Simulation summary

amorphous In2O3, O atom (bonded to 3 In; to 4 In without the defect; 1.56 Å from the defect) at interstitial H (charge -1; as a hydroxyl; nearest metals In at 2.4 Å, In at 2.5 Å, In at 2.6 Å, In at 2.8 Å and In at 3.1 Å) by HSE06 on r²SCAN geometries (remark: such values missed their lab check; a learned potential made the glass; the structure isn't a minimum in HSE06; metals trap two of the electrons, and in HSE06 such forms are almost never as stable as charge +1; includes a lasting rearrangement of the glass) => ¹⁷O quadrupole coupling constant (C_Q) 3.08 MHz
aqueous reaction of the OH⁻ ion with Zr(OH)3-NH2 (a model cluster for the oxidised surface of zirconium nitride) that breaks the Zr–N bond, 3 extra explicit H2O, [etchant] = 1 M, hydrolysis pathway by DLPNO-CCSD(T)/CBS//B3LYP-D4 plus ωB97M-V/SMD solvation (remark: this method missed its lab check; includes the metal's uptake of water; the metal may hold too few waters) => Gibbs energy change ΔG for forming the prereaction complex from the separated reactants at 25 °C -111.4 kJ/mol, G(TS) − ΣG(isolated reactants) for Zr–N bond cleavage at 25 °C -67.4 kJ/mol, Gibbs free energy change from the separated reactants to the product complex at 25 °C -97.9 kJ/mol
interstitial O2 molecule in a-InGaZnO of composition In:Ga:Zn = 2:1:1, void-adjacent site, q = 0 geometry: triplet O2, d(O–In) = 2.43 Å, no metal bond on the second O by HISS (remark: a learned potential made the glass; not checked against measurements, and a related check on crystals missed; one site in one model) => (2-/0) CTL below the CBM 0.97 eV, (-/0) CTL below the CBM 1.34 eV, (2-/-) CTL below the CBM 0.60 eV
CoCp2 adsorbed on Mo(110), with half a layer of O in threefold hollows (2×1), coverage 0.89 per nm², intact by r²SCAN+rVV10 => adsorption-induced deformation energy of the surface 0.03 eV, adsorbate preparation energy 0.13 eV, interaction energy of the deformed adsorbate and surface -1.52 eV, Ec^nl contribution to E_ads -0.56 eV
α-alumina, Zn substitutional on Al, +1 charge state, S = 1, near-C3 symmetry by DFT-HSE06 => spin population summed over all Al atoms -0.03 electrons, spin population summed over all O atoms 1.86 electrons, spin population summed over all Zn atoms 0.17 electrons
Cu2ZrIn [Fm-3m], DFT-r2SCAN optimised crystal structure by HSE06 + Boltzmann transport with a constant mean free path (remark: not checked against measurements) => three-axis average of the transverse orbital MR at a field-mean free path product of 100 T nm 0.20 %, three-axis average of the transverse orbital MR at a field-mean free path product of 1000 T nm 11 %, orbital contribution to the longitudinal magnetoresistance at Bλ = 100 T nm, averaged over x, y and z 0.27 %, orbital contribution to the longitudinal magnetoresistance at Bλ = 1000 T nm, averaged over x, y and z 14 %
the product complex of the gas-phase ligand exchange TiBr4 + AlH(CH3)2 → TiHBr3 + Al(CH3)2Br, singlet by ωB97X-D3(BJ) => Al–Br distance (bond formed in the reaction) 2.44 Å, Mayer bond order of the Al–Br bond formed in the reaction 0.59
Al2O3 on cation-terminated In0.5Ga0.5As(001), O atom (bonded to 2 Al at 1.73 to 1.83 Å with an angle of 131°; 4.6 Å from the defect's centre; 2.7 Å into the amorphous Al2O3 from the interface) at an As vacancy (charge +3; 1.9 Å into the In0.5Ga0.5As from the interface) in a stack by HSE06 ΔSCF (remark: atoms' shifts narrowly missed their lab check; one small model of the interface; the alloy is an ordered stand-in; includes a wider rearrangement of the stack; a bond of the stack has broken; not converged with the cell's size) => O 1s chemical shift from the average binding energy in the bulk-like region of the amorphous Al2O3 in the absence of the defect -0.72 eV
pristine (010) facet of Pnma NiSi (smallest lattice constant b), Cl atom (bonded to Si, and to Si of the surface) of intact adsorbed SiCl4, at a coverage of 0.89/nm² by r²SCAN ΔSCF on r²SCAN+rVV10 geometries (remark: its lab check passed, but had no case like this; the thin slab distorts; the surface is metastable, as it has a lower form; at best metastable, as a reacted form is lower) => Cl 2p3/2 binding energy (referenced to the Fermi level, calibrated to one measured line) 199.71 eV
the gas-phase dissociative ionization e⁻ + HfEt(NMe2)3 → Hf(NMe2)3 + C2H5⁺ + 2 e⁻ by B2GP-PLYP-D3(BJ)//ωB97X-D3(BJ) (remark: not checked against measurements) => minimum energy thermochemically required for the reaction at 0 K 11.31 eV
Ru2Al3 [I4/mmm], Os2Al3 prototype, [100] tensile loading, all other stresses zero by DFT-r2SCAN => elastic strain energy per atom under a tensile strain of 13.8% 163.2 meV atom⁻¹, elastic strain energy per atom under a tensile strain of 15% 185.9 meV atom⁻¹
the gas-phase reaction InCl2(Me-amd) → InCl2 + Me-amd, Me-amd: N,N'-dimethylacetamidinato by PBE0-D3(BJ) (remark: not checked against measurements) => enthalpy of bond dissociation at 298 K 323.8 kJ/mol, ΔrS(298 K, 1 bar) 179 J/(mol K)
diffusion of the Si self-interstitial along the coincidence interface of B20 CoSi(001) with Ti-terminated TiN(111), matched at 6:15 surface cells, rotated by 0°, TiN strained by 1.5% and -2.4% by DFT-r2SCAN (remark: this method missed its lab check; an idealized interface; the host has moments that may be an artifact; not relaxed in its magnetic state; the interface was relaxed in a higher electronic state) => ΔEm ([100]) 1.95 eV, ΔEm ([010]) 1.95 eV
dissociation of adsorbed CH3CH2C into adsorbed CH3CHC and an adsorbed H atom on Al-terminated γ-TiAl(110) by optB88-vdW//rev-vdW-DF2 (remark: not checked against measurements) => surface reaction energy ΔE, each adsorbate in its own cell -0.03 eV
lone copper adatom on otherwise adsorbate-free β-Si3N4(0001) by transition-state theory on PBEsol with r²SCAN+rVV10's prefactor (remark: the same calculation in r2SCAN+rVV10 missed its lab check on barriers; the surface is metastable, as it has a lower form) => hopping rate per path in the easiest direction at 25 °C 1.9 s⁻¹, hopping rate per path in the easiest direction at 100 °C 530 s⁻¹, hopping rate per path in the easiest direction at 250 °C 330000 s⁻¹, hopping rate per path in the easiest direction at 400 °C 1.2e+07 s⁻¹
wurtzite-structure Al0.75Sc0.25N with 8.33% of its cation sites occupied by La, stress-free, one Al32Sc12La4N48 SQS, homogeneous ferroelectric reversal along the path through the layered-hexagonal nonpolar reference by r²SCAN+rVV10 => transition-state volume per cation 23.07 Å3, c/a (TS) 1.258, calculated VBM–CBM gap (at the transition state) 1.9 eV
the reaction SiCl* + H* → HCl* + Si* on Si-terminated tetragonal MoSi2(112) precovered with 7.3 Si per nm², 1.24 nm² cell by r²SCAN+rVV10//rev-vdW-DF2 (remark: the same calculation in rev-vdW-DF2 missed its lab check on clean surfaces' barriers; the surface itself rearranges; the layer rearranges into a lower form than its reference; the barrier may be too high, as the path starts above the reactants' lowest state; the search may have missed a lower arrangement of the layer) => activation barrier with respect to the separately adsorbed reactants 2.29 eV, activation energy of the reverse reaction from the separately adsorbed products 0.66 eV
amorphous In-Ga mixed oxide with a molar In-to-Ga ratio of 3:1, O atom (bonded to 3 In and 1 Ga; 2.81 Å from the defect) at an O vacancy holding one H (charge +1; as H on metal; the missing O was bonded to 3 In and 1 Ga; nearest metals Ga at 1.8 Å, In at 2.3 Å, In at 2.4 Å, In at 2.8 Å and In at 3.7 Å) by DFT-r2SCAN (remark: such values missed their lab check; a learned potential made the glass) => ¹⁷O quadrupole coupling constant (C_Q) 2.66 MHz, asymmetry parameter of the nuclear quadrupole interaction 0.51
gas-phase reaction HfCp2Cl2 + SiH(NH2)3 → HfHCpCl2 + Si(NH2)3(cyclo[CHCHCHCHCH]), second reactant: a molecular model of a hydride on nitride; surface modeled: silicon nitride by transition-state theory with Eckart tunneling on r²SCAN-D4//ωB97X-D3(BJ) (remark: not checked against measurements) => log10 of the high-pressure-limit rate constant (cm³ molecule⁻¹ s⁻¹) at 100 °C -38.0, log10 of the high-pressure-limit rate constant (cm³ molecule⁻¹ s⁻¹) at 200 °C -33.4, log10 of the high-pressure-limit rate constant (cm³ molecule⁻¹ s⁻¹) at 300 °C -30.3, log10 of the high-pressure-limit rate constant (cm³ molecule⁻¹ s⁻¹) at 400 °C -28.1
CoI2(a) → CoI(a) + I(a) on CoSi(100)-Co/Si by optB88-vdW//rev-vdW-DF2 (remark: this method puts whole depositions too far uphill) => surface reaction energy ΔE, each adsorbate in its own cell 0.57 eV
bare monoclinic HfO2(-111) substrate, ordered monolayer of the sulfonic acid C10H5F17O3S (R-SO3H → RSO3* + H*, R = 1H,1H,2H,2H-perfluorodecyl, H* on a surface anion), 3.44 molecules/nm², 3 per cell by BEEF-vdW on rev-vdW-DF2 geometries (remark: this kind of calculation missed its lab check; such changes were mostly too negative) => ΔWF upon coating (vacuum-level offset, band bending not included) 0.56 eV
the aqueous cleavage of the Si-N bond of Si(OH)3-NH2 (a cluster model of silicon nitride) by OH⁻ with N(CH3)4⁺, 3 further explicit waters, etchant at 1 mol/L, its parts already together, associative path by ωB97M-V/C-PCM//B3LYP-D4 (remark: this method missed its lab check; the change with temperature is unreliable; ωB97M-V's Si-N barriers are far below those from measured etch rates) => common logarithm of the transition-state theory (TST) rate per bond per second with 1 molar pre-associated etchant at 80 °C 3.6
hydrogen-terminated silicon (111) with one Si-H bond per top-layer atom, etch step (*Si)3SiH + CF3(g) → (*Si)3Si• + CHF3(g) (CF3• taking H), periodic slab with a lateral area of 1.15 nm² by HSE06-D3(BJ)//r²SCAN+rVV10 with a CCSD(T) cluster correction (remark: not checked against measurements) => reactant adsorption energy (negative if bound) -0.14 eV, overall reaction energy (isolated reactants to isolated products) -1.29 eV, energy change on forming the adsorbed products from the separated reactants -1.43 eV, desorption energy of the gas-phase product 0.13 eV
IrCl(CO)/IrSi(011), Si-terminated, axes b < a < c by rev-vdW-DF2 (remark: some starts fell apart, so it may be short-lived) => sum of net atomic Bader charges over the adsorbate -0.75 e, adsorption-induced work function shift Δφ for a surface area of 1.57 nm² per adsorbate 0.37 eV, highest adsorbate normal-mode frequency (harmonic approximation) 1992 cm-1
reaction Rh(Me-amd)(CO)* → Rh(CO)* + Me-amd* on Rh(111), Me-amd: N,N'-dimethylacetamidinate by rev-vdW-DF2 (remark: this method puts whole depositions too far uphill) => surface reaction energy ΔE, each adsorbate in its own cell 0.49 eV
a-InGaZnO4 (cooling rate 3 K/ps), O atom (bonded to 1 In, 1 Ga and 1 Zn; 3.30 Å from the defect) at an O vacancy holding one H (charge -1; as H on metal; the missing O was bonded to 2 In, 1 Ga and 1 Zn; nearest metals In at 1.3 Å, In at 2.1 Å, Ga at 2.3 Å, Zn at 2.7 Å and Ga at 3.4 Å) by LAK on r²SCAN geometries (remark: such values missed their lab check; a learned potential made the glass; metals trap two of the electrons, and in HSE06 such forms are almost never as stable as charge +1) => ¹⁷O quadrupole coupling constant (C_Q) 4.11 MHz
shorted parallel-plate capacitor made of (0001)-oriented WZ GaN and (111)-oriented, titanium-terminated TiC electrodes, thickness 8 cation planes, B1-TiC strained in plane to the ferroelectric, atomically sharp interfaces, monodomain by PBEsol with a finer k-mesh on r²SCAN+rVV10 geometries (remark: the same calculation in r2SCAN+rVV10 missed its lab check; a band edge is near the Fermi level in r2SCAN+rVV10, so carriers may spill into the film; includes any change in the interface's bonding) => electron barrier change ΔΦn upon polarization switching (away from the electrode minus toward it) -0.79 eV
pair of neutral Nb and In atoms in vacuum, lowest state identified, spin-unrestricted SCF by scalar-relativistic MP2 (remark: less sure, as one determinant describes the pair poorly; unlike r2SCAN's) => net number of unpaired spins at a separation of 1.8 Å 6
bare W(110), ordered monolayer of the amine C8H19N (R-NH2 → RNH2*, R = octyl) by BEEF-vdW on rev-vdW-DF2 geometries (remark: this kind of calculation missed its lab check) => SAM packing density with the lowest energy per adsorbate (3.54 vs 4.04 vs 4.72) 3.54 molecules/nm²
Ta substituting for Al at the Σ3 (111)[1-10] symmetric tilt grain boundary in RhAl with the CsCl structure, most energetically favourable site, 1 impurity atom per 0.61 nm² by DFT-r2SCAN => d_min(Ta-Rh) at the Ta solute 2.56 Å, d_min(Ta-Al) at the Ta solute 2.90 Å, atomic volume of the Ta solute (Voronoi) 13.7 Å3
gas-phase fragmentation [Pt(PF3)]⁻ → [PF3]⁻ + Pt by ωB97M-V//ωB97X-D3(BJ) (remark: not checked against measurements; unsure, as CCSD(T) disagrees; includes a large, rough spin-orbit shift; a ground state's spin is unsure) => dissociation energy D_0 4.18 eV
formation of PH3 and GaBrCl2(H2O) from HBr and GaCl2(PH2)(H2O) in aqueous solution, undissociated species, c = 1 mol/L, pure H2O as implicit solvent only by ωB97M-V/SMD//B3LYP-D4 (remark: checked against only a few measurements) => reaction free energy at 25 °C -75.3 kJ/mol, Eel(products) − Eel(reactants) -78.2 kJ/mol